Computed values

Within r²SCAN + SOC, FeCoAl2 (I4/mmm, #139) is found to have a μ_orb of Fe (spins ∥ c) of 0.038 μ_B, a μ_orb of Co (spins ∥ c) of 0.025 μ_B and an orbital magnetic moment of iron with spins along the a axis of 0.044 μ_B.

MoCrRhIr (Pmmm, #47) was studied in r2SCAN, where its D_sw equals 1820 meV Å² and its exchange stiffness coefficient equals 21 pJ/m.

Within r²SCAN+rVV10, recoil-free γ-ray resonance absorption by gold-197 in Rb6AuBr3Cl2 (C2/m, #12) is found to have a quadrupolar splitting for Au of 0.14 mm/s, a main component V_zz of the EFG tensor at Au of 1.30 ×10²¹ V/m² and an Au-site field-gradient asymmetry parameter of 0.50.

Within r²SCAN+rVV10, monolayer Bi2Se3 on VSe2 is found to have a change in vacuum level upon adsorption of the 2D material of -0.043 eV.

Hole-type charge carriers in ordered CdTe0.8S0.2 (R3m, #160) was studied in r²SCAN + SOC (remark: The undoped crystal's own electrons and holes change the coefficient by 10 μV/K or more up to 10¹⁸ per cm³ at 600 K and up to 10¹⁹ at 900 K, and the second set's often at heavier doping and lower temperature too. Those values hang on the gap, and on giving electrons and holes the same relaxation time. r2SCAN usually makes a gap too narrow. HSE06 gives these bands a gap of 0.84 eV), where its maximum power factor divided by relaxation time at 600 K with a Seebeck coefficient magnitude of at least 100 μV/K equals 8.5 ×10¹⁰ W/(m K² s).

monoclinic Cu2SiS3 (Cc, #9) was studied in r2SCAN (remark: signs depend on the cell's orientation), where its r51 (ionic) equals -0.47 pm/V.

Within r²SCAN + SOC, FeNi12In3 (P4/mmm, #123) is found to have a MAE/V of -0.088 MJ/m³ and a magnetocrystalline anisotropy energy of -0.018 meV per magnetic atom.

Within r²SCAN+rVV10, the 197Au Mössbauer spectrum of AuNpI6 (C2/m) is found to have a quadrupolar splitting for Au of 0.72 mm/s, a main component V_zz of the EFG tensor at Au of 6.45 ×10²¹ V/m² and an Au-site field-gradient asymmetry parameter of 0.56.

SbS (P-3m1, #164) was studied in r²SCAN + SOC (remark: The undoped crystal's own electrons and holes change the coefficient by 10 μV/K or more up to 10²⁰ per cm³ at 300 K, up to 10²⁰ at 600 K and up to 10²⁰ at 900 K, and the second set's often at heavier doping and lower temperature too. Those values, of which some even have their sign reversed, hang on the gap, and on giving electrons and holes the same relaxation time. r2SCAN usually makes a gap too narrow. HSE06 gives these bands a gap of 0.05 eV), where its undoped thermopower at room temperature with ∇T along c equals 46 uV/K, its undoped thermopower at 600 K with ∇T along c equals 3 uV/K and its undoped thermopower at 900 K with ∇T along c equals -114 uV/K.

Holes in K2TiF6 (P63mc) was studied in HSE06 + SOC (remark: The holes are so heavy that they may hop rather than move in bands, which the calculation assumes), where its max. power factor/τ (T = 300 K) equals 11 ×10¹⁰ W/(m K² s), its max. power factor/τ (T = 600 K) equals 12 ×10¹⁰ W/(m K² s) and its max. power factor/τ (T = 900 K) equals 12 ×10¹⁰ W/(m K² s).

Within r²SCAN with HSE06 band edges, Nb vacancy in Li4TaNb3O12 (R3) (site 3a at 0 0 0.86) is found to have a number of unpaired spins in charge state -1 of 2.

Within r²SCAN+rVV10 shifted to the HSE06 gap, Li3PuCl8 (R-3m) is found to have a refractive index at 589 nm (E ⊥ c) of 1.56 and a n_c(589 nm) of 1.80.